Within DFT-HSE06, a Ga atom occupying an Al lattice site complexed with a Mg atom occupying an Al lattice site in corundum (Al₂O₃) (charge 0, spin 1/2, about C1 symmetry, nucleus: Al with 6 O at 1.83 to 2.00 Å, 1.95 Å from the atom with the most spin) (remark: the isotropic part lacks core polarization) is found to have a smallest-magnitude principal value of the ²⁷Al hyperfine tensor of -11.7 MHz, a principal ²⁷Al hyperfine coupling of second-largest magnitude of -14.2 MHz and a largest-magnitude principal component of A(²⁷Al) of -14.5 MHz.

Within DFT-HSE06, an O atom occupying a N lattice site complexed with a Zr atom occupying an Al lattice site in AlN (charge 0, spin 1, about Cs symmetry, nucleus: Al with 1 O at 1.82 Å and 3 N at 1.85 to 1.88 Å, 3.21 Å from the atom with the most spin, mean of 2 alike) (remark: the ground state is unsure; the isotropic part lacks core polarization) is found to have a smallest-magnitude principal value of the ²⁷Al hyperfine tensor of 4.27 MHz, a principal ²⁷Al hyperfine coupling of second-largest magnitude of 4.99 MHz and a largest-magnitude principal component of A(²⁷Al) of 6.11 MHz.